Computed values

At the HSE06 level, a neutral S-on-Se antisite defect (site 2 of 2) in orthorhombic W3ReS4Se4 [Pmm2, no. 25] (calculated in a cell of 24 atoms) shows a density of states N(E) averaged over approximately E_F ± 0.4 eV of 0.105 states/eV per atom, a spin polarisation near the Fermi level of 21.02 %, a M_tot per cell of 1.148 Bohr magnetons and a max. atomic spin moment m_s of 0.456 Bohr magnetons.
According to HSE06, substitutional Au on the Pt site in C15 LaPt2 (1/16 substitution) has a density of states N(E) averaged over approximately E_F ± 0.4 eV of 0.362 states/eV per atom.
At the r2SCAN level, monoclinic LaScAl4 [C2/m, no. 12] shows a density of states N(E) averaged over approximately E_F ± 0.4 eV of 0.539 states/eV per atom.
According to optB88-vdW, substitutional P on the S site (site 3 of 4) in monoclinic NbWS2Se2 [Cm, no. 8] (1/8 substitution) has a density of states N(E) averaged over approximately E_F ± 0.4 eV of 0.472 states/eV per atom.
At the r2SCAN level, W substituting for Ti in Ti2FeCoSb2 [P-4m2] (1 in 8) shows a density of states N(E) averaged over approximately E_F ± 0.4 eV of 0.323 states/eV per atom, a spin polarisation near the Fermi level of -68.15 %, a M_tot per cell of 2 Bohr magnetons and a max. atomic spin moment m_s of 1.555 Bohr magnetons.
According to PBEsol, a neutral vacancy on the Y sublattice in cubic LaYAl2 [Fm-3m, no. 225] (calculated in a cell of 32 atoms) has a density of states N(E) averaged over approximately E_F ± 0.4 eV of 0.541 states/eV per atom.
According to r2SCAN, substitutional Ag on the Rh site in rhombohedral BaRh2Zn [R-3m, no. 166] (Ag doping level: 25%) has a density of states N(E) averaged over approximately E_F ± 0.4 eV of 0.541 states/eV per atom.
According to OFR2, substitutional Al on the Ti site in anti-CdI2-type dititanium oxide (1/18 substitution) has a density of states N(E) averaged over approximately E_F ± 0.4 eV of 0.367 states/eV per atom.
According to r2SCAN, monoclinic WTiSn2S8 [C2/m, no. 12] has a density of states N(E) averaged over approximately E_F ± 0.4 eV of 0.390 states/eV per atom.
According to vdW-DF-cx, substitutional Cu on the Ni site (site 3 of 3) in monoclinic Pt4PdNi3Ge8 [Cm, no. 8] (1/6 substitution) has a density of states N(E) averaged over approximately E_F ± 0.4 eV of 0.317 states/eV per atom.
At the r²SCAN+SOC level, monoclinic ZrTaC [P2/m, no. 10] shows a density of states N(E) averaged over approximately E_F ± 0.4 eV of 0.568 states/eV per atom.
At the PBEsol level, a neutral vacancy on the Rh sublattice in tetragonal RhPtGa4 [P4/mmm, no. 123] (calculated in a cell of 48 atoms) shows a density of states N(E) averaged over approximately E_F ± 0.4 eV of 0.441 states/eV per atom.
At the HSE06 level, substitutional Pt on the Pd site (site 4 of 4) in tetragonal Sc2Pd9Te [P4/mmm, no. 123] (Pt doping level: 2.78%) shows a density of states N(E) averaged over approximately E_F ± 0.4 eV of 0.366 states/eV per atom.
According to vdW-DF-cx, TiNbTe [P4/nmm] has a density of states N(E) averaged over approximately E_F ± 0.4 eV of 0.763 states/eV per atom.
According to TM, thiospinel Lu2FeS4 has a density of states N(E) averaged over approximately E_F ± 0.4 eV of 0.391 states/eV per atom, a spin polarisation near the Fermi level of -98.33 % and a max. atomic spin moment m_s of 3.312 Bohr magnetons.
At the r²SCAN+rVV10 level, substitutional La on the Y site in orthorhombic YNiGe [Pnma, no. 62] (1/8 substitution) shows a density of states N(E) averaged over approximately E_F ± 0.4 eV of 0.559 states/eV per atom.
At the r²SCAN+SOC level, substitutional Sb on the Ge site in rhombohedral Mg2YCu2Ge2 [R-3m, no. 166] (1/8 substitution) shows a density of states N(E) averaged over approximately E_F ± 0.4 eV of 0.215 states/eV per atom.
According to HSE12s, tetragonal Y2RuNi3P4 [P-4m2, no. 115] has a density of states N(E) averaged over approximately E_F ± 0.4 eV of 0.337 states/eV per atom.
At the HISS level, a neutral Mo vacancy in Ta3Mo [P4/nmm] (32-atom cell) shows a density of states N(E) averaged over approximately E_F ± 0.4 eV of 0.837 states/eV per atom.
According to r²SCAN+SOC, tetragonal Ca5Pd4Au [P4/mmm, no. 123] has a density of states N(E) averaged over approximately E_F ± 0.4 eV of 0.341 states/eV per atom.
At the r²SCAN+rVV10 level, a neutral vacancy on the Ba sublattice (6-fold site) in rhombohedral Ba2SrCr2O8 [R3m, no. 160] (calculated in a cell of 26 atoms) shows a density of states N(E) averaged over approximately E_F ± 0.4 eV of 0.263 states/eV per atom, a spin polarisation near the Fermi level of 82.64 %, a M_tot per cell of 2 Bohr magnetons and a max. atomic spin moment m_s of 0.853 Bohr magnetons.
At the PBEsol level, Zr6RuBi2 [P31m] shows a density of states N(E) averaged over approximately E_F ± 0.4 eV of 0.920 states/eV per atom.
According to r²SCAN+rVV10, substitutional Bi on the Cd site (site 1 of 2) in monoclinic Cd4SnSe5 [C2/m, no. 12] (1/12 substitution) has a density of states N(E) averaged over approximately E_F ± 0.4 eV of 0.091 states/eV per atom.
According to PBEsol, tetragonal NiAuSn4 [P4/mmm, no. 123] has a density of states N(E) averaged over approximately E_F ± 0.4 eV of 0.456 states/eV per atom, a Hill shear modulus of 15.68 GPa, a VRH Young's modulus of 44.35 GPa, an elastic stiffness c11 of 116.5 GPa, an elastic stiffness c12 of 77.80 GPa and an elastic stiffness c13 of 62.67 GPa.